Relaxed structures from a DFT study of the aqueous cleavage of the Ge-Ge bond of GeH2(OH)-GeH3 (a cluster model of germanium) by OH⁻ with N(CH3)4⁺; 3 further explicit waters, its parts already together

They can include metastable forms and fragments. Learned potentials proposed many of the starting structures.

The reactants' complex (4 C, 2 Ge, 25 H, 1 N and 5 O atoms, singlet), relaxed in B3LYP-D4 in a continuum of water:
37
pbc="F F F"
O 2.346 -0.027 -0.221
Ge 1.998 -1.629 0.466
Ge 0.881 -3.038 -1.193
O 1.656 2.131 1.035
C -1.688 0.577 2.003
N -2.255 0.068 0.712
C -2.265 -1.431 0.729
C -1.413 0.553 -0.43
C -3.657 0.573 0.548
O 0.982 3.167 -1.49
O 4.857 0.616 -0.566
O 1.394 0.596 -2.543
H 1.903 1.245 0.595
H 1.109 -1.468 1.729
H 3.328 -2.299 0.911
H 1.864 -3.452 -2.313
H -0.304 -2.312 -1.862
H 0.333 -4.337 -0.557
H 0.85 1.948 1.538
H -2.32 0.222 2.825
H -0.668 0.19 2.11
H -1.681 1.673 1.971
H -2.671 -1.788 -0.224
H -1.236 -1.783 0.861
H -2.893 -1.765 1.564
H -0.39 0.192 -0.289
H -1.83 0.159 -1.363
H -1.429 1.648 -0.433
H -3.633 1.669 0.542
H -4.259 0.207 1.387
H -4.053 0.195 -0.402
H 1.105 2.32 -1.976
H 1.188 2.915 -0.561
H 5.05 1.271 0.12
H 3.891 0.356 -0.411
H 1.778 0.299 -1.645
H 2.132 0.537 -3.167

The products' complex (4 C, 2 Ge, 25 H, 1 N and 5 O atoms, singlet), relaxed in B3LYP-D4 in a continuum of water:
37
pbc="F F F"
O -1.244 -2.057 -1.938
Ge -0.519 -3.277 -0.754
Ge 2.484 -0.594 -2.472
O -0.466 -2.607 0.857
C -0.445 0.951 -0.267
N 0.173 1.989 0.62
C -0.068 1.624 2.055
C 1.648 2.053 0.362
C -0.443 3.324 0.334
O -3.544 -0.963 -0.801
O 1.79 -1.761 1.852
O -2.505 -1.309 1.771
H -0.604 -1.365 -2.172
H 0.89 -3.607 -1.295
H -1.523 -4.441 -0.889
H 1.055 -0.39 -3.004
H 3.203 -1.644 -3.339
H 3.245 0.741 -2.544
H 0.924 -2.083 1.43
H -1.522 0.921 -0.072
H 0.007 -0.019 -0.038
H -0.252 1.224 -1.311
H 0.392 2.391 2.69
H -1.15 1.583 2.225
H 0.386 0.645 2.245
H 1.805 2.31 -0.692
H 2.082 1.071 0.579
H 2.084 2.818 1.014
H 0.022 4.07 0.989
H -0.261 3.573 -0.719
H -1.519 3.26 0.531
H -3.278 -1.047 0.144
H -2.76 -1.317 -1.279
H 2.201 -1.208 1.173
H 2.428 -1.08 -1.017
H -3.012 -1.931 2.312
H -1.708 -1.847 1.42

An intermediate (4 C, 2 Ge, 25 H, 1 N and 5 O atoms, singlet), relaxed in B3LYP-D4 in a continuum of water:
37
pbc="F F F"
O 0.256 -1.807 -3.014
Ge -1.286 -0.923 -2.054
Ge -0.842 1.288 -2.981
O -2.817 -0.132 -0.851
C 1.95 -1.226 1.202
N 1.364 0.02 1.794
C 2.203 0.465 2.953
C -0.033 -0.258 2.264
C 1.334 1.1 0.754
O -2.167 2.117 0.413
O -3.395 -1.737 1.178
O 2.472 -0.449 -2.429
H 0.127 -1.755 -3.973
H -2.328 -1.824 -2.75
H -0.653 -1.381 -0.733
H -0.085 1.208 -4.328
H -2.152 2.074 -3.228
H 0.021 2.143 -2.025
H -3.592 0.074 -1.394
H 1.965 -2.004 1.975
H 1.325 -1.536 0.357
H 2.968 -1.004 0.861
H 2.212 -0.335 3.703
H 1.762 1.377 3.372
H 3.219 0.663 2.592
H -0.633 -0.575 1.405
H -0.444 0.661 2.696
H 0.007 -1.053 3.019
H 0.904 2.003 1.202
H 0.715 0.76 -0.083
H 2.36 1.289 0.419
H -1.303 2.37 0.056
H -2.399 1.271 -0.074
H -3.2 -1.118 0.411
H -3.626 -1.152 1.914
H 1.636 -0.956 -2.657
H 2.155 0.341 -1.967

An intermediate (4 C, 2 Ge, 25 H, 1 N and 5 O atoms, singlet), relaxed in B3LYP-D4 in a continuum of water:
37
pbc="F F F"
O 1.193 2.603 -0.264
Ge 2.859 1.938 -0.016
Ge -0.509 2.64 2.645
O 2.745 0.192 0.398
C -1.003 -2.652 -0.191
N -1.254 -1.423 0.629
C -2.67 -1.424 1.118
C -1.018 -0.206 -0.214
C -0.321 -1.406 1.803
O -0.199 2.058 -2.506
O 2.321 -1.436 -1.761
O 0.428 -0.418 -3.437
H 0.671 2.652 0.591
H 3.498 2.6 1.207
H 3.547 2.128 -1.372
H 0.079 1.705 3.806
H -0.837 3.867 3.624
H -1.982 2.014 2.725
H 2.58 -0.375 -0.398
H -1.178 -3.533 0.437
H -1.692 -2.647 -1.044
H 0.036 -2.63 -0.541
H -2.831 -0.517 1.714
H -2.826 -2.319 1.733
H -3.338 -1.435 0.249
H -1.197 0.684 0.399
H 0.02 -0.22 -0.561
H -1.706 -0.235 -1.067
H -0.516 -0.501 2.389
H 0.708 -1.401 1.429
H -0.507 -2.302 2.407
H 0.309 2.266 -1.678
H 0.022 2.769 -3.125
H 3.128 -1.513 -2.291
H 1.639 -1.071 -2.382
H 0.187 0.487 -3.109
H -0.384 -0.94 -3.346
